When MnPtAl in P63/mmc, No. 194 is calculated with DFT (r2SCAN), the unscreened plasma energy of free electrons is 6.47 eV, the least unscreened plasma energy over polarisations is 6.29 eV, the lowest plasmon is 17.78 eV, the plasmonic quality −ε1/ε2 at 633 nm is 0.25, the sunlight absorbed by an opaque piece is 37 % and the daylight through a 10 nm film is 30 %.